HfTeH2 (R-3m) by r2SCAN+rVV10 -> cell length a 3.578 angstrom, lattice parameter c 31.61 angstrom, ρ 8.760 g/cc, average nearest-neighbour interatomic distance 2.260 angstrom
GeSi3 (R-3), +1% uniaxial strain along [0001] by GFN1-xTB (tight binding) -> DOS near EF (about ±0.2 eV) 0.138 states/eV per atom, energy difference ΔE with respect to the unstrained lattice 0.728 meV per atom, uniaxial tensile stress (negative in compression) 1.148 GPa